First-principles data

PBEsol gives Li$_{i}^{×}$ in ScWF$_{6}$ in Fm$\bar{3}$m, cubic (32-atom supercell) a density of states within about 0.4 eV of the Fermi level of 0.876 states/eV per atom.
optB88-vdW predicts that v$_{Cu}^{×}$ in Sc$_{5}$Cu$_{2}$ in C2/c, monoclinic (28-atom supercell) has a density of states within about 0.4 eV of the Fermi level of 1.172 states/eV per atom.
PBEsol gives Ta$_{Nb}$ in cubic BaNbO$_{3}$ (1-in-8 replacement) (remark: doubtful: the k-mesh, or the interpolation on it, may be too coarse) a density of states within about 0.4 eV of the Fermi level of 0.275 states/eV per atom.
HSE06 predicts that In6N2P3Sb in Pm has a density of states within about 0.4 eV of the Fermi level of 0.064 states/eV per atom.
TM predicts that EuAgCuGe2 in F222 has a density of states within about 0.4 eV of the Fermi level of 1.598 states/eV per atom, a spin polarisation near the Fermi level of 81.77 % and a largest spin moment on one atom of 6.367 μB.
PBEsol predicts that v$_{Pt}^{×}$ in Mo$_{6}$PtAl in P$\bar{4}$m2, tetragonal (32-atom supercell) has a density of states within about 0.4 eV of the Fermi level of 0.734 states/eV per atom.
r2SCAN+SOC predicts that Co$_{Cu}$ in Ni$_{3}$CuAl$_{4}$ in Pmmm, orthorhombic (1-in-4 replacement) has a density of states within about 0.4 eV of the Fermi level of 0.381 states/eV per atom.
HISS gives diniobium carbide (Nb$_{2}$C) in Pbcn, orthorhombic a density of states within about 0.4 eV of the Fermi level of 0.298 states/eV per atom.
HSE03 gives Sr$_{2}$Pd$_{4}$ZnSi$_{3}$ in P$\bar{4}$m2, tetragonal a density of states within about 0.4 eV of the Fermi level of 0.436 states/eV per atom.
LDA gives Bi$_{Cu}$ (site 1 of 2) in Cu$_{3}$SbS$_{4}$ in Pmn2$_{1}$, orthorhombic (1-in-12 replacement) a density of states within about 0.4 eV of the Fermi level of 0.279 states/eV per atom.
PBEsol gives SrLaRh$_{2}$N$_{2}$ in P$\bar{4}$m2, tetragonal a density of states within about 0.4 eV of the Fermi level of 0.390 states/eV per atom.
HSE06 predicts that Ba$_{6}$Pt$_{2}$Au in P$\bar{3}$1m, trigonal has a density of states within about 0.4 eV of the Fermi level of 0.590 states/eV per atom.
HSE06 predicts that BaMgAl2Si in Imm2 has a density of states within about 0.4 eV of the Fermi level of 0.248 states/eV per atom.
HSE06 gives W$_{2}$Mo$_{5}$ in I4/mmm, tetragonal a density of states within about 0.4 eV of the Fermi level of 0.430 states/eV per atom.
r2SCAN predicts that Al$_{Pt}$ (4-fold site) in Ba$_{2}$Pt$_{3}$AuGa$_{4}$ in P$\bar{4}$m2, tetragonal (1-in-12 replacement) has a density of states within about 0.4 eV of the Fermi level of 0.519 states/eV per atom.
MVS gives PtAgF$_{6}$ in R$\bar{3}$, rhombohedral a density of states within about 0.4 eV of the Fermi level of 0.697 states/eV per atom.